Calculated properties

Q: What does r2SCAN meta-GGA give for ordered ZnGa0.5Al2.5 in Cmcm, No. 63 (remark: metallic, and in good metals electrons carry most of the heat)?
A: The bulk over shear modulus is 2.76, the longitudinal sound speed is 5.30 km/s, the transverse sound speed is 2.62 km/s, the mean sound speed is 2.94 km/s, the Debye temperature is 341 K and the minimum lattice thermal conductivity is 0.89 W/(m K).

Task: estimate the r2SCAN meta-GGA result for AlPt12Zr3 in P4/mmm, No. 123.
Answer: resistivity times mean free path along worst axis 40.5 ×10⁻¹⁶ Ω m²

Task: estimate the r2SCAN meta-GGA result for Ti3CO in C2/c, No. 15.
Answer: shear modulus 101 GPa, Young's modulus 257 GPa, Poisson ratio 0.27, density 4.89 g/cm³, hydrostatic bulk modulus 187 GPa and universal anisotropy index 0.09

Q: What does r2SCAN meta-GGA give for Ru2WV in P4/mmm, No. 123?
A: The field gradient Vzz (V) is 2.18 ×10²¹ V/m², the field gradient's asymmetry (V) is 0.00, the quadrupole coupling size (V) is 2.75 MHz, the highest NQR line (V) is 0.588 MHz, the field gradient Vzz (W) is 3.04 ×10²¹ V/m² and the field gradient's asymmetry (W) is 0.00.

Q: What does r2SCAN meta-GGA give for ZnIrY2 in Fm-3m, No. 225?
A: The mean Bader charge (Y) is 1.60 e, the mean Bader charge (Ir) is -2.38 e and the mean Bader charge (Zn) is -0.83 e.

Task: estimate the r2SCAN shifted to the HSE06 gap result for Cm2H4Te in R-3m, No. 166.
Answer: refractive index at long wavelengths 2.81, electronic permittivity 7.88, refractive index at 589 nm 3.08, birefringence at long wavelengths 0.063, birefringence at 589 nm 0.053 and onset of direct absorption at 1 per μm 2.61 eV

Task: estimate the HSE06 hybrid DFT result for MnCs2H6 in P63mc, No. 186.
Answer: calculated least direct gap 4.41 eV

Task: estimate the r2SCAN meta-GGA result for Sr2(HF)2(HF2)2(PF6)F in P4122.
Answer: field gradient Vzz (Sr) 6.81 ×10²¹ V/m², field gradient's asymmetry (Sr) 0.43, quadrupole coupling size (Sr) 50.2 MHz, highest NQR line (Sr) 8.24 MHz, field gradient Vzz (P) -0.145 ×10²¹ V/m² and field gradient's asymmetry (P) 0.80

Q: What does HSE06 hybrid DFT give for C13H13FN2O3 in P-1, No. 2?
A: The calculated least direct gap is 3.34 eV and the calculated band gap with spin-orbit coupling is 3.28 eV.

Q: What does r2SCAN meta-GGA give for CaBiB2O6 in R-3, No. 148?
A: The electron mass (in the ab plane) is 1.2 m_e and the electron mass (along c) is 28 m_e.

Q: What does r2SCAN meta-GGA give for InZnLiCl6 in P-31c, No. 163?
A: The nearest neighbours (Zn–Cl) is 2.46 Å, the nearest neighbours (In–Cl) is 2.53 Å and the nearest neighbours (Li–Cl) is 2.66 Å.

Q: What does r2SCAN meta-GGA give for Sr3Sn2N2 in I4/mmm?
A: The field gradient Vzz (Sn) is -18.5 ×10²¹ V/m², the field gradient's asymmetry (Sn) is 0.00, the field gradient Vzz (N) is 4.45 ×10²¹ V/m², the field gradient's asymmetry (N) is 0.00, the quadrupole coupling size (N) is 2.20 MHz and the highest NQR line (N) is 1.65 MHz.

Task: estimate the r2SCAN meta-GGA result for Mg2K3F7 in I4/mmm, No. 139.
Answer: nearest neighbours (Mg–F) 1.99 Å and nearest neighbours (K–F) 2.62 Å

Q: What does r2SCAN meta-GGA give for GaZn2Sc6 in Immm, No. 71?
A: The mean Bader charge (Sc) is 1.08 e, the mean Bader charge (Zn) is -1.96 e and the mean Bader charge (Ga) is -2.56 e.

Task: estimate the r2SCAN meta-GGA result for 2H-NbLiSe2 in P63/mmc, No. 194.
Answer: field gradient Vzz (Li) -0.046 ×10²¹ V/m², field gradient's asymmetry (Li) 0.00, quadrupole coupling size (Li) 0.045 MHz, highest NQR line (Li) 0.022 MHz, field gradient Vzz (Nb) -3.33 ×10²¹ V/m² and field gradient's asymmetry (Nb) 0.00

Q: What does r2SCAN meta-GGA give for InAuPtMg in F-43m, No. 216?
A: The interband ε2 (3 eV) is 6.4 and the interband ε2 (5 eV) is 4.8.

Q: What does r2SCAN meta-GGA give for the 119Sn Mössbauer spectrum of Ba3CuSn3 in C2/m?
A: The mean isomer shift against CaSnO3 or SnO2 is 2.00 mm/s.

Task: estimate the r2SCAN meta-GGA result for RhNi2Fe in I4/mmm, No. 139.
Answer: net moment 1.38 μB per atom

Q: What does r2SCAN meta-GGA give for BiCmS3 in Pnma, No. 62?
A: The energy above hull is 8 meV/atom, the cohesive energy is 4.32 eV/atom, the density is 7.54 g/cm³, the net moment is 0.00 μB per formula unit and the formation energy with spin-orbit coupling is -1.263 eV/atom.

Task: estimate the r2SCAN meta-GGA result for GaCuPt2 in I4/mmm, No. 139.
Answer: bulk modulus 214 GPa

Q: What does r2SCAN meta-GGA give for AgCuBa2 in Amm2, No. 38?
A: The energy of formation is -0.10 eV per atom.

Q: What does r2SCAN+rVV10 give for CsGdTe4 in P4/nbm?
A: The quadrupole coupling size (Gd) is 110 MHz, the highest NQR line (Gd) is 55.1 MHz, the field gradient Vzz (Te) is 72.0 ×10²¹ V/m² and the field gradient's asymmetry (Te) is 0.19.

Task: estimate the r2SCAN meta-GGA result for Au2ScYSi2 in P3m1, No. 156.
Answer: shear modulus 56.8 GPa, Young's modulus 146 GPa, Poisson ratio 0.29, density 8.49 g/cm³, hydrostatic bulk modulus 107 GPa and universal anisotropy index 0.41

Q: What does r2SCAN+rVV10 give for Pb2Cs3Cl9 in P-3m1, No. 164?
A: The electrons per atom (filled shells, Cs 5p) is 6.0, the band centre from the Fermi level (filled shells, Cs 5p) is -7.35 eV, the electrons per atom (filled shells, Pb 6s) is 1.6, the band centre from the Fermi level (filled shells, Pb 6s) is -7.38 eV, the electrons per atom (filled shells, Pb 6p) is 1.6 and the electrons per atom (filled shells, Cl 3p) is 5.5.

Task: estimate the r2SCAN meta-GGA result for Pt5IrMg6 in Cmmm, No. 65.
Answer: unscreened plasma energy of free electrons 6.31 eV, least unscreened plasma energy over polarisations 6.23 eV, lowest plasmon 15.40 eV, plasmonic quality −ε1/ε2 at 633 nm 0.68, sunlight absorbed by an opaque piece 31 % and daylight through a 10 nm film 28 %

Q: What does r2SCAN meta-GGA give for Rh3Sm2Ge5 in Ibam, No. 72?
A: The states at the Fermi level per eV per atom of its element (Sm 5d) is 0.50, the states at the Fermi level per eV per atom of its element (Rh 4d) is 0.51, the states at the Fermi level per eV per atom of its element (Ge 4s) is 0.037 and the states at the Fermi level per eV per atom of its element (Ge 4p) is 0.27.

Q: What does r2SCAN meta-GGA give for Al9Ni2Ca in I41/amd, No. 141?
A: The unscreened plasma energy of free electrons is 3.26 eV, the least unscreened plasma energy over polarisations is 3.02 eV, the lowest plasmon is 15.82 eV, the plasmonic quality −ε1/ε2 at 633 nm is 0.43, the sunlight absorbed by an opaque piece is 30 % and the daylight through a 10 nm film is 16 %.

Task: estimate the r2SCAN meta-GGA result for 119Sn Mössbauer spectroscopy of Sn5Ba3 in Fdd2, No. 43.
Answer: mean isomer shift against CaSnO3 or SnO2 2.16 mm/s

Task: estimate the r2SCAN+rVV10 result for C10H14N2O4 in P-1, No. 2.
Answer: hole mass (at 6° from b) 3.2 m_e and hole mass (along a) 4.7 m_e

Task: estimate the r2SCAN meta-GGA result for Pd2IrMg3Y3 in P-62m, No. 189.
Answer: interband ε2 (3 eV) 11 and interband ε2 (5 eV) 5.2

Q: What does r2SCAN meta-GGA give for Pt3Ag2O8 in C2/m, No. 12 (remark: metallic, and in good metals electrons carry most of the heat)?
A: The bulk over shear modulus is 3.47, the longitudinal sound speed is 4.11 km/s, the transverse sound speed is 1.87 km/s, the mean sound speed is 2.11 km/s, the Debye temperature is 267 K and the minimum lattice thermal conductivity is 0.79 W/(m K).

Q: What does r2SCAN meta-GGA give for Mg2PSe in Cmmm, No. 65?
A: The hole mass (along c) is 0.46 m_e, the hole mass (along a) is 0.96 m_e and the hole mass (along b) is 7.0 m_e.